DFT results

When a Ga atom (bonded to 4 O; 3.82 Å from the defect) at an O vacancy holding one H (charge +1; as H on metal; the missing O was bonded to 4 Ga; nearest metals Ga at 1.8 Å, Ga at 2.1 Å, Ga at 2.2 Å, Ga at 2.3 Å and Ga at 3.4 Å) in non-crystalline Ga2O3 is calculated with DFT (r2SCAN) (remark: such values missed their lab check; a learned potential made the glass), the NQCC C_Q for Ga-71 is 23.8 MHz and the electric field gradient asymmetry parameter is 0.76.

When a Ga atom (bonded to 4 O at 1.83 to 1.88 Å) in InGaZnO4 (amorphous, quench rate = 3 K/ps) (defect-free, quenched sample 5) is calculated with HSE06 on r2SCAN geometries (remark: such values missed their lab check; a learned potential made the glass), the NQCC C_Q for Ga-71 is 12.7 MHz.